{"compound": "monoclinic Mo3WTe8", "space_group": "Pm", "method": "r2SCAN+D3(BJ)", "Mo–neighbour distance averaged over the 8 closest atoms [Å]": 2.784, "W–neighbour distance averaged over the 8 closest atoms [Å]": 2.782}
{"compound": "Zr3MoW", "space_group": "Cmcm", "method": "r2SCAN", "Mo–neighbour distance averaged over the 8 closest atoms [Å]": 2.887}